First-principles data

* •As≡Ga3 dangling bond with an added Cl, near the interface of HfO$_2$ on GaAs(110), 1.1 Å inside GaAs from its lower (110) interface with HfO$_2$ (interface 2): TASK (remark: one site in one model; a lower structure may be missing; the passivant doesn't stay bonded at the defect; the defect moves or rebonds away from this site; its depth differs with its charge; the same calculation in HSE06 missed its lab check) E$_t$ − E$_v$ (-1/-2), GaAs 0.38 eV
* dissociation step *Hf(CH$_3$O)(CH$_3$) → *Hf(CH$_3$) + *CH$_3$O on the (100) facet of HfN terminated by both Hf and N: harmonic transition-state theory on rev-vdW-DF2 (remark: this method missed its lab check on barriers) log10 of the rate constant of the forward reaction in s⁻¹ at 200 °C -5.2, log10 of the rate constant of the forward reaction in s⁻¹ at 300 °C -2.2, log10 of the rate constant of the forward reaction in s⁻¹ at 400 °C -0.1, lg(k$_{rev}$/s⁻¹) at 300 °C, site-normalised, unit coverages 7.1